First-principles data

crystal	space group	theory	remark	result
Ca2AlTiSi2O9F	P1	DFT-r2SCAN	-	high-frequency edge of the phonon DOS 1044 cm-1; highest LO phonon frequency at Γ 1029 cm-1; first moment of the normalized phonon density of states 450 cm-1; Debye temperature from the first moment of the phonon density of states 863 K; largest phonon band gap 177 cm-1; zero-point energy 83.6 meV atom⁻¹
Mg8ZnN6	P63/mcm, no. 193	DFT-r2SCAN	has imaginary modes	high-frequency edge of the phonon DOS 718 cm-1; highest LO phonon frequency at Γ 718 cm-1